Simulation summary

r2SCAN + SOC gives trigonal Ge2Sb2Te5 (remark: The undoped crystal's own electrons and holes change the coefficient by 10 μV/K or more up to 10¹⁸ per cm³ at 300 K, up to 10¹⁹ at 600 K and up to 10²⁰ at 900 K, and the second set's often at heavier doping and lower temperature too. Those values hang on the gap, and on giving electrons and holes the same relaxation time. r2SCAN usually makes a gap too narrow. HSE06 gives these bands a gap of 0.25 eV) an undoped Seebeck coefficient at 900 K in the density-of-states scattering model of 26 μV/K. r2SCAN meta-GGA predicts that PdZr on top of a-SiO2 (remark: a learned potential made the glass) has a work of adhesion Wad for rigid separation of 1.827 J m-2. r2SCAN + SOC gives Co2ThGe2 (#139) a local orbital moment on Th for spin quantisation along the c axis of -0.011 μB and a Th orbital magnetic moment (spin quantization axis along a) of -0.021 μB. r2SCAN meta-GGA predicts that K2NiF4-type FeSr2O4 has a TC of 239 K, a mean-field transition temperature TMF of 926 K and a θCW of 926 K. r2SCAN meta-GGA predicts that xenotime YbPO4 (remark: in its own antiferromagnetic order) has a magnetic moment of 0.0 Bohr magnetons per atom. r2SCAN with HSE06 band edges gives Mn on Zn's site in ZnSiAsP (Cc) (in the growth that favours it most) (remark: further charges may be stable) a defect formation energy of the +1 charge state for EF at the valence band edge of 0.43 eV and a defect formation energy of the 0 charge state for EF at the valence band edge of 0.26 eV. r2SCAN meta-GGA gives ZnMnSc4 (#2) a distance between the nearest scandium and manganese atoms of 2.83 Å. r2SCAN meta-GGA predicts that NbLuO4 (#13) has a polaron effective mass m*p (electron) of 7.4 m_0 and a m* (hole polaron) of 5.2 m_0. r2SCAN+U shifted to the HSE06 gap predicts that Co2KF6 (#12) has an ideal solar cell efficiency for a 0.5 μm thick absorber with direct absorption only of 4.7 %. r2SCAN + SOC gives Sr2CoZnN (P4/mmm) a MAE/V of -0.45 MJ/m³ and a magnetocrystalline anisotropy (MCA) of -0.30 meV per magnetic atom. r2SCAN with hybrid band edges predicts that amorphous Ba0.7Nb0.3O1.45 on GaN (remark: a learned potential made the glass; this method missed its lab check) has a valence band offset (barrier for holes) of 0.344 eV. r2SCAN meta-GGA gives the Mössbauer signal from 197Au nuclei in AuSr2Ge2 (#12) a quadrupole splitting ΔEQ of Au of 4.77 mm/s, a Vzz at the Au nucleus of 44.8 ×10²¹ V/m² and a gold electric field gradient (EFG) asymmetry parameter of 0.16. r2SCAN + SOC gives FeRbF4 (#57) a MAE/V of 0.039 MJ/m³ and a magnetocrystalline anisotropy (MCA) of 0.023 meV per magnetic atom. r2SCAN+rVV10 shifted to the HSE06 gap predicts that BaTe2 (#15) has an α_dir(589 nm) of 27 per μm. r2SCAN meta-GGA gives Al4RhFe3 (#123) a distance between the nearest rhodium and aluminum atoms of 2.55 Å and a distance between the nearest iron and aluminum atoms of 2.56 Å. r2SCAN meta-GGA gives Ga3K (#119) a root mean square atomic displacement (K, ∥ c, 298 K) of 0.148 Å, an rms displacement of K perpendicular to c at 298 K of 0.164 Å, a root mean square atomic displacement (Ga, ∥ c, 298 K) of 0.104 Å and an rms displacement of Ga perpendicular to c at 298 K of 0.113 Å. r2SCAN meta-GGA predicts that Ir2NiMg8 (#12) has a magnitude of CQ(Ir) of 98.5 MHz and a highest pure quadrupole resonance frequency of iridium of 55.1 MHz. r2SCAN meta-GGA predicts that Hg3PdCs (#221) has a Vzz at the Hg nucleus of -53.4 ×10²¹ V/m², a mercury electric field gradient (EFG) asymmetry parameter of 0.00, a magnitude of CQ(Hg) of 499 MHz and a highest pure quadrupole resonance frequency of mercury of 250 MHz. r2SCAN+U predicts that Cr3AuO8 (#12) has a Vzz at the Au nucleus of -30.5 ×10²¹ V/m², a gold electric field gradient (EFG) asymmetry parameter of 0.29, a magnitude of CQ(Au) of 403 MHz and a highest pure quadrupole resonance frequency of gold of 204 MHz. HSE06 hybrid DFT gives O on S's site in ternary skutterudite Ge3Ir2S3 (R-3) (site 18f at 0.03 0.19 0.83) an E(−/0) - E_VBM of 1.34 eV, an E_CBM - E(−/0) of 0.25 eV, an E(2−/−) - E_VBM of 1.45 eV and an E_CBM - E(2−/−) of 0.15 eV. r2SCAN + SOC predicts that CuNi2Mn (#123) has a MAE/V of -0.80 MJ/m³ and a magnetocrystalline anisotropy (MCA) of -0.077 meV per magnetic atom. r2SCAN meta-GGA predicts that Mg6InGa6 (Immm) has an electron count per formula unit in the interstitial region of 0.25. HSE06 hybrid DFT predicts that a statistically disordered mixed crystal of CdSnAsP (#122) has a computed Eg (with SOC) of 0.69 eV. r2SCAN meta-GGA predicts that NiSrN (#131) has a distance between the nearest nickel and nitrogen atoms of 1.80 Å and a distance between the nearest strontium and nitrogen atoms of 2.64 Å.